When Ag₂ZnGeS₂Te₂ (Fmm2) is calculated with PET-OMat-S (machine-learned potential), the bulk modulus is 47 GPa.